Formula; Space group; Theory; Remark; Magnetic moment [μB per atom]
Ca1 Mn7 O24 Y8; P-1; r2SCAN+U; -; 0.68
B2 O4 V1; C2/c; r2SCAN+U; -; 0.00
Ni4 Sc1 Sn1; F-43m; DFT-r2SCAN; -; 0.00
CuHgBeAlTe4; P2221; r2SCAN+rVV10; -; 0.00
Ho1 Sc3 Se1; Pbcm; DFT-r2SCAN; "4f moments left out; the magnetic order is undecided"; 0.00
Ga2TeSe; R3m; r2SCAN+rVV10; -; 0.00
BeGaAlO4; R-3; DFT-r2SCAN; -; 0.00
Hf5C4N; R-3m; DFT-r2SCAN; -; 0.00
alpha-tungsten diphosphide; -; r2SCANh; -; 0.00
Al4 Fr1 Li1 Sb2 Te4; P1; r2SCAN+D4; -; 0.00
Ni2PtRhO8; P2/m; DFT-r2SCAN; -; 0.06
C4 O1 Sc4 Ta2; P-3m1; DFT-r2SCAN; -; 0.00
Al2 Ge1 Mg1 Sb4; I-42m; r2SCAN+rVV10; -; 0.00
ordered ZrNiGe0.75Si0.25; P-43m; r2SCAN+rVV10; -; 0.00
CsRb5BaBi4Zr4O18; P2/m; DFT-r2SCAN; -; 0.00
Rh1 Ru3; Amm2; DFT-r2SCAN; -; 0.00
LaTa2O5N; Pnma; DFT-HSE06; -; 0.00
Sn5Ta4O15; P-3m1; DFT-r2SCAN; -; 0.00
Ag1 Al1 Mg1 S3; C2221; r2SCAN+rVV10; -; 0.00
B3 Mn1; R-3m; DFT-r2SCAN; -; 0.00
Ag2 Ru1 Ti1 V4; P4/nmm; DFT-PBEsol; -; 0.00
Ag2 Ge1 Hg1 S3 Se1; Cm; DFT-HSE06; -; 0.00
O3 Rb5 Sn1; C2/m; r2SCAN+rVV10; -; 0.00
C11 Ta9 Zr4; P-3m1; DFT-r2SCAN; -; 0.00
Mo1 P1 S8 Se8 Si6; P1; r2SCAN+rVV10; the magnetic order is undecided; 0.04
S7 V8; Pm; DFT-r2SCAN; -; 0.00
spinel CdSc2Se4; -; r2SCAN+rVV10; -; 0.00
Ag1 As1 S2; P-1; r2SCAN+rVV10; -; 0.00
Ir8 Lu5 Sc5 Si20; Amm2; DFT-r2SCAN; -; 0.00
Sb1 Sc3 Si1; P4/nmm; DFT-r2SCAN; -; 0.00
delafossite AgScO2; R-3m; DFT-r2SCAN; -; 0.00
As1 S1 Si2 Zr2; P4/nmm; DFT-r2SCAN; -; 0.00